| Crystal | System | Method | Remark | Average ⁷¹Ga isotropic shielding [ppm] |
|---|---|---|---|---|
| zinc blende GaAs | element: Ga | DFT (PBEsol) | with PBEsol standing in | 1378 |